## Ta-Ir compound TaIr [Pmma], As at the Ir position (As_Ir) (site 1 of 2), sublattice concentration 1/12
PET-OMAD-S (machine-learned potential) results
ΔE_sub: 1.43 eV

## chalcopyrite ZnSnAs2 [I-42d], In substituting for Zn, 1 in 8
DFT (PBEsol) results
remark: doubtful
ΔE_sub: 0.53 eV

## Y-Ir-Zn compound YIrZn [Cmcm], Pd at the Ir position (Pd_Ir), sublattice concentration 1/12
r2SCAN meta-GGA results
ΔE_sub: -0.25 eV

## Pt3Ta2S2Se8 [P-1], Nb at the Ta position (Nb_Ta), sublattice concentration 1/4
SOGGA11 results
remark: doubtful: it includes the strain energy of another functional's geometry
ΔE_sub: -0.10 eV

## lithium orthoniobate (Li3NbO4) [P2/c], Zn at the Li position (Zn_Li) (site 2 of 3), sublattice concentration 1/12
HSE06 hybrid DFT results
ΔE_sub: 3.27 eV

## Ba-Sr-Ga-Sn compound Ba2Sr3Ga5Sn [P-6m2], Sb at the Sn position (Sb_Sn), sublattice concentration 1/4
MACE-MPA-0 (machine-learned potential) results
ΔE_sub: -0.63 eV

## alpha-tin [Fd-3m], substitutional Hf impurity (Hf_Sn), sublattice concentration 1/32
SevenNet-l3i5 (machine-learned potential) results
ΔE_sub: 1.56 eV

## Al3B3P4As2 [Cm], Cd at the Al position (Cd_Al) (site 1 of 3), sublattice concentration 1/6
PET-OMat-S (machine-learned potential) results
ΔE_sub: 1.44 eV

## PdCuTe4 (palladium copper telluride) [P2/m], P at the Te position (P_Te) (next to 1 Cu and 2 Pd), sublattice concentration 1/32
r2SCAN+SOC results
remark: doubtful: it includes the strain energy of another functional's geometry
ΔE_sub: 0.60 eV

## Zr-Zn-In-Al compound ZrZnInAl [Pmmm], Ag at the In position (Ag_In), sublattice concentration 1/8
WC results
remark: doubtful: it includes the strain energy of another functional's geometry
ΔE_sub: -0.20 eV

## Ag2BeSiTe4 [I-4], Zn at the Ag position (Zn_Ag) (site 1 of 2), sublattice concentration 1/16
DFT (PBEsol) results
remark: doubtful
ΔE_sub: 0.37 eV

## AgAlTe2 [I-42d], Ge substituting for Te, 1 in 16
SevenNet-l3i5 (machine-learned potential) results
ΔE_sub: 1.48 eV

## β-magnesium molybdate [C2/m], Se at the O position (Se_O) (site 1 of 5), sublattice concentration 1/32
HSE06 hybrid DFT results
ΔE_sub: 5.01 eV

## Ca5Sn2Sb (calcium tin antimonide) [Fmmm], Zn at the Sn position (Zn_Sn), sublattice concentration 1/8
r2SCAN+SOC results
remark: doubtful: it includes the strain energy of another functional's geometry
ΔE_sub: 1.66 eV

## WPt4 [C2/m], Ni substituting for Pt, 1 in 24
r2SCAN meta-GGA results
ΔE_sub: 0.15 eV

## cubic antiperovskite Ca3GeO [Pm-3m], W substituting for Ca, 1 in 24
r2SCAN+D3(BJ)-ATM results
remark: doubtful
ΔE_sub: 5.43 eV

## LaScRhSi2 [I-4m2], Al substituting for Si, 1 in 10
DFT (PBEsol) results
ΔE_sub: 1.10 eV

## Ca4AuBi3 [P4/mmm], Hg substituting for Au, 1 in 4
r2SCAN meta-GGA results
ΔE_sub: 0.41 eV

## Ga3AlAs4 (gallium aluminum arsenide) [P3m1], Si at the As position (Si_As) (site 1 of 4), sublattice concentration 1/16
DFT (PBEsol) results
ΔE_sub: 1.32 eV

## 5H-AlCaSi [P-6m2], Ti at the Ca position (Ti_Ca) (site 3 of 3), sublattice concentration 1/15
r2SCAN meta-GGA results
ΔE_sub: 1.45 eV

## VCs2Cl4Br2 [I4/mmm], Sr at the Cs position (Sr_Cs), sublattice concentration 1/8
vdW-DF results
remark: doubtful: it includes the strain energy of another functional's geometry
ΔE_sub: -2.12 eV

## MnFeAs (manganese iron arsenide) [F-43m], Mo at the Mn position (Mo_Mn), sublattice concentration 1/8
DFT (PBEsol) results
ΔE_sub: -0.53 eV

## BaHfN2 (barium hafnium nitride) [P4/nmm], Ta at the Hf position (Ta_Hf), sublattice concentration 1/8
r2SCAN meta-GGA results
remark: doubtful
ΔE_sub: 1.51 eV

## Mg2Ir5AlB2 (magnesium iridium aluminum boride) [P4/mbm], Co at the Ir position (Co_Ir) (4-fold site), sublattice concentration 1/20
SevenNet-l3i5 (machine-learned potential) results
ΔE_sub: 0.23 eV

## L12 InAg3, Bi at the Ag position (Bi_Ag), sublattice concentration 1/24
r2SCAN+rVV10 results
remark: doubtful
ΔE_sub: 0.87 eV

## Mo2V2Ge3Si5 [Amm2], Hf at the vanadium position (Hf_V) (next to 3 Ge and 7 Si), sublattice concentration 1/6
DFT-LDA results
remark: doubtful: it includes the strain energy of another functional's geometry
ΔE_sub: 0.33 eV

## MnCaC2O6 [R-3], Ag at the Ca position (Ag_Ca), sublattice concentration 1/4
mBEEF results
remark: doubtful: it includes the strain energy of another functional's geometry
ΔE_sub: 7.16 eV

## Hf3Zn3N (hafnium zinc nitride) [Fd-3m], Ga at the Zn position (Ga_Zn) (12-fold site), sublattice concentration 1/12
r2SCAN meta-GGA results
ΔE_sub: -0.33 eV

## AlGa2N2P [P3m1], In at the Ga position (In_Ga) (next to 4 N), sublattice concentration 1/8
MACE-MPA-0 (machine-learned potential) results
ΔE_sub: 0.85 eV

## MgZn3Sn2O8 (magnesium zinc tin oxide) [C2/m], F at the O position (F_O) (next to 1 Mg, 2 Sn and 1 Zn), sublattice concentration 1/16
r2SCAN+D3(BJ) results
remark: doubtful: it includes the strain energy of another functional's geometry
ΔE_sub: 0.94 eV

## β-aluminum titanate, Se at the O position (Se_O) (next to 2 Al and 1 Ti), sublattice concentration 1/30
SevenNet-l3i5 (machine-learned potential) results
ΔE_sub: 5.45 eV

## BiSb5S2Te7 [P1], Ge at the Sb position (Ge_Sb) (site 2 of 5), sublattice concentration 1/10
optB88-vdW results
remark: doubtful: it includes the strain energy of another functional's geometry
ΔE_sub: 0.24 eV